[HSE06 ΔSCF on r²SCAN+rVV10 geometries] hydroxylated wurtzite ZnO(0001), with 5.6 bridging OH per nm², Zn atom (in C2H5OZn; bonded to O, and to 2 O of the surface) of the adsorbed product of the step O-ZnEt* + H2O2 → O-Zn(OEt)* + H2O (earlier: ZnEt2 binds at O-H and loses Et as C2H6), coverage 0.92 per nm² (remark: not checked against measurements; the slab has an unscreened polarization field; the product may have lower forms): Zn 2p3/2 core-level shift vs. Zn bonded to 2 C in gas-phase diethylzinc = -3.87 eV